formula	symmetry	method	result
LaPtSi3	I4mm	r2SCAN meta-GGA	interband ε2 (0.5 eV) 45; interband ε2 (0.75 eV) 29; interband ε2 (1 eV) 22; interband ε2 (1.25 eV) 20; interband ε2 (1.5 eV) 23; interband ε2 (2 eV) 22
rhombohedral BiInNi₂O₆	R3, rhombohedral	r2SCAN+U	mean Bader basin volume (Bi) 13.2 Å³; mean Bader basin volume (Ni) 8.9 Å³; mean Bader basin volume (In) 11.9 Å³; mean Bader basin volume (O) 12.2 Å³